First-principles data

otherwise clean Si(001)-2×1 with one P atom occupying the closest equivalent top site that is not bonded to the site, reaction SiH2Cl* → SiH2* + Cl* (decomposition of an adsorbed fragment; the group's Cl moves to a surface Si atom that is three or more bonds from its site, and its Si atom bonds to a surface Si atom that is two bonds from its site) at the two atoms of one dimer (Si-SiH2Cl and Si-Cl), 2.36 nm² cell / rev-vdW-DF2//r2SCAN+rVV10 (remark: not checked against measurements; a state with two lone dangling bonds may have a lower, spin-polarized form; its electronic state is in doubt; the reference surface relaxed to a lower form) / energy of the products relative to the reactants: -0.29 eV
bixbyite yttrium oxide, (Al_Y–N_O) defect complex, charge 0, C1 symmetry, local vibrational mode: the 2nd highest of 2, mainly a stretch of O-Al / r2SCAN (remark: may lie within the host's longitudinal optical band) / modal KE fraction (O neighbour, 1.84 Å from defect Al): 0.27 / modal KE fraction (O neighbour, 3.04 Å from defect N): 0.17 / fraction of the mode's kinetic energy localized on the defect's Al atom: 0.10 / modal KE fraction (O neighbour, 1.85 Å from defect Al): 0.09
platinum dialuminide (PtAl2) (Fm-3m), C_i, C takes a site of Pt and pushes that atom out, under 1 bar each of CH4 and H2, if no compound forms / RPBE on rescaled r2SCAN geometries (remark: not checked against measurements; the lowest interstitial has a host atom off its site, which may take a high barrier to reach; in the undisturbed crystal it would dissolve less, bind to vacancies more strongly and perhaps move faster) / log₁₀ c_eq (dissolved C atoms per host atom, T = 100 °C): -38.3 / log₁₀ c_eq (dissolved C atoms per host atom, T = 400 °C): -18.2 / log₁₀ c_eq (dissolved C atoms per host atom, T = 800 °C): -8.6
interstitial Ir in amorphous Zr2Al2O7, charge +3, mean over cells' lowest sites / r2SCAN (remark: a learned potential made the glass) / QTAIM charge of Ir: 1.31 e / total spin moment of the cell: 0.0 Bohr magnetons
the reaction CH2C(CH2)N* → CH2CN* + CH2* on Hf/N-terminated HfN(100) / harmonic transition-state theory on optB88-vdW//rev-vdW-DF2 (remark: the same calculation in rev-vdW-DF2 missed its lab check on barriers) / log10 of the forward rate constant in s⁻¹ at 200 °C: -0.7 / log10 of the forward rate constant in s⁻¹ at 300 °C: 1.9 / log10 of the forward rate constant in s⁻¹ at 400 °C: 3.7 / 300 °C reverse rate constant per site at unit coverages, log10(k/s⁻¹): 5.0
amorphous-phase In2O3, O vacancy holding two H (charge +2) / r2SCAN (remark: not checked against measurements; a learned potential made the glass; without the cell's charged background, about 0.2 eV higher per unit of positive charge; with the core hole its sign may differ) / mean of 7 per-site averages of the initial-state O 1s XPS binding energy shift for non-hydroxyl oxygen within 4 Å of the defect, with respect to the same atoms in its absence: 0.16 eV / initial-state chemical shift of the O 1s binding energy (average for O up to 4 Å from the defect, OH groups excluded, relative to their own defect-free values, lower end of the range over 7 sites): 0.06 eV / maximum over 7 defect sites of the mean initial-state O 1s core-level binding-energy shift of non-hydroxyl O atoms within 4 Å of the defect, relative to the same atoms without the defect: 0.21 eV
InCp + HI → InI + CpH (gas phase) / CCSD(T)//ωB97X-D3(BJ) / ΔH of reaction at 298 K: -36.4 kJ/mol
O2 adsorbate on Ge(111) with a complete Ge–Cl termination layer, coverage 0.80 per nm², intact / r2SCAN+rVV10 / closest nonbonded contact between adsorbate O and surface Cl: 3.40 angstrom / largest change in d(O–O) from the free to the adsorbed molecule: 0.001 angstrom